{"formula": "trigonal TiMoSeTe3", "sg": "P3m1", "case": "neutral vacant Ti site (VTi) (site 2 of 2), 36-atom supercell", "xc": "optB88-vdW", "electronic DOS in a window of about ±0.4 eV centered on the Fermi energy [states/eV per atom]": 0.478}
{"formula": "monoclinic Co2Ni3Al2", "sg": "C2/m", "case": "neutral interstitial O atom (O(i)), 28-atom supercell", "xc": "HSE06", "remark": "doubtful: the cells may be in different spin or electronic states, so their differences needn't come from the stated change", "electronic DOS in a window of about ±0.4 eV centered on the Fermi energy [states/eV per atom]": 0.274, "electron spin polarization in an energy window around EF [%]": -13.63, "net μ_spin per cell [μB]": 17.89, "highest spin magnetic moment among all atomic sites [μB]": 2.022}
{"formula": "hexagonal ScPt2Sn", "sg": "P6_3/mmc", "case": "neutral interstitial O atom (O(i)), 32-atom supercell", "xc": "r2SCAN", "greatest distance moved by any host atom [Å]": 0.228}
{"formula": "rhombohedral Hf2Nb2VC5", "sg": "R-3m", "case": "Mo at the Nb position (Mo(Nb)), substituted fraction x = 1/8", "xc": "PBEsol", "substitution energy E_sub [eV]": 1.25}
{"formula": "orthorhombic Sn2CN2O", "sg": "Pccn", "case": "Br at the O position (BrO), substituted fraction x = 1/8", "xc": "PBEsol", "net μ_spin per cell [μB]": 1, "highest spin magnetic moment among all atomic sites [μB]": 0.065}
{"formula": "rhombohedral K4ZnSb2", "sg": "R-3m", "xc": "MACE-MPA-0 (machine-learned potential)", "ΔHf [eV/atom]": -0.42}
{"formula": "V3CoNi2", "sg": "P4/mmm", "xc": "r2SCAN+rVV10", "V/N [A^3/atom]": 11.4}
{"formula": "triclinic Ga5Al2Sb7", "sg": "P1", "case": "neutral vacant Sb site (VSb) (site 3 of 4), 28-atom host supercell, chemical potentials taken from the elemental phases", "xc": "PBEsol", "defect formation enthalpy ΔHf [eV]": 2.94}
{"formula": "(100)-oriented tetragonal SrMg2InGe surface", "sg": "I4mm", "case": "d_slab = 6.8 Å", "xc": "HSE06", "electronic DOS in a window of about ±0.2 eV centered on the Fermi energy [states/eV per atom]": 0.358}
{"formula": "tetragonal Co6AlGe", "sg": "P4/mmm", "case": "neutral vacant Co site (VCo) (site 2 of 3), 32-atom supercell", "xc": "PBEsol", "electronic DOS in a window of about ±0.4 eV centered on the Fermi energy [states/eV per atom]": 1.156, "electron spin polarization in an energy window around EF [%]": -57.40, "highest spin magnetic moment among all atomic sites [μB]": 1.678}
{"formula": "CoPd2Ni5", "sg": "R3m", "case": "Li substituting for Ni (site 3 of 5), 20% Li", "xc": "PBEsol", "electronic DOS in a window of about ±0.4 eV centered on the Fermi energy [states/eV per atom]": 1.322, "electron spin polarization in an energy window around EF [%]": -59.67, "net μ_spin per cell [μB]": 4.593, "highest spin magnetic moment among all atomic sites [μB]": 1.774}
{"formula": "Pd2AsTe", "sg": "P-6m2", "case": "(11-20) surface, 6.0 Å film", "xc": "MGGAC", "electronic DOS in a window of about ±0.2 eV centered on the Fermi energy [states/eV per atom]": 0.450}